DFT results

At the r²SCAN+rVV10 level, a 4-atom Fe cluster on monolayer 1T-HfS2 (lowest form found, unreacted with the surface) (remark: this method missed its lab check; rests on an intact structure that is metastable against reacting with the surface) shows an energy to split into supported clusters of 2 and 2 atoms of 0.59 eV.